{"formula": "single Au adatom on Au(111) under 1.5% biaxial compressive strain", "xc": "RPBE", "remark": "not checked against measurements", "lowest-barrier direction's hop activation energy [eV]": 0.097}
{"formula": "lone tungsten adatom on monolayer MoSe₂", "xc": "rev-vdW-DF2", "remark": "the same calculation in r2SCAN+rVV10 missed its lab check on barriers; the adatom is metastable, as it's lower once it enters or rearranges the surface; it may sink or react before it hops", "lowest-barrier direction's hop activation energy [eV]": 0.479}
{"formula": "a single Pt adatom on bare α-Al2O3(0001)", "xc": "DFT-PBEsol", "remark": "the same calculation in r2SCAN+rVV10 missed its lab check on barriers", "lowest-barrier direction's hop activation energy [eV]": 0.608}
{"formula": "single adatom of Mo on Co(0001) with one quarter of its top-layer sites taken by Pt", "xc": "r2SCAN+rVV10", "remark": "not checked against measurements; functionals disagree on its spin; the added element's arrangement is assumed", "lowest-barrier direction's hop activation energy [eV]": 0.321, "Ea (exchange mechanism, adatom with surface atom) [eV]": 1.117}
{"formula": "Cu monomer on a monolayer of Mo strained pseudomorphically to W(110)", "xc": "RPBE", "remark": "not checked against measurements; the added element's arrangement is assumed", "lowest-barrier direction's hop activation energy [eV]": 0.197}
{"formula": "Cl_1 on Cu(111)", "xc": "RPBE", "remark": "the same calculation in r2SCAN+rVV10 missed its lab check on barriers", "lowest-barrier direction's hop activation energy [eV]": 0.053}
{"formula": "isolated zinc atom adsorbed on pristine monoclinic ZrO₂(1̄11)", "xc": "rev-vdW-DF2", "remark": "the same calculation in r2SCAN+rVV10 missed its lab check on barriers", "lowest-barrier direction's hop activation energy [eV]": 0.075, "Ed (hopping, second easiest direction) [eV]": 0.103}
{"formula": "single adatom of W on Ru(0001) with one quarter of its top-layer sites taken by In", "xc": "r2SCAN+rVV10", "remark": "not checked against measurements; the slab's magnetism may be an artefact; the added element's arrangement is assumed", "lowest-barrier direction's hop activation energy [eV]": 2.409, "Ea (exchange mechanism, adatom with surface atom) [eV]": 2.432}
{"formula": "single Cu adatom on bare wurtzite ZnO(10-10)", "xc": "rev-vdW-DF2", "remark": "the same calculation in r2SCAN+rVV10 missed its lab check on barriers", "lowest-barrier direction's hop activation energy [eV]": 0.272, "Ed (hopping, second easiest direction) [eV]": 0.841}
{"formula": "Mo monomer on a monolayer of W strained pseudomorphically to Ta(110)", "xc": "DFT-PBEsol", "remark": "not checked against measurements; the added element's arrangement is assumed", "lowest-barrier direction's hop activation energy [eV]": 0.974}
{"formula": "Pt self-adatom on Pt(111) in the presence of 0.25 ML O", "xc": "r2SCAN+rVV10", "remark": "not checked against measurements; the adatom is metastable, as it's lower once it enters or rearranges the surface; the program warned about an electronic state; the added element's arrangement is assumed", "lowest-barrier direction's hop activation energy [eV]": 0.728}
{"formula": "single Co adatom on 4H-SiC(0001), with one H on each top Si atom", "xc": "DFT-PBEsol", "remark": "the same calculation in r2SCAN+rVV10 missed its lab check on barriers", "lowest-barrier direction's hop activation energy [eV]": 0.908}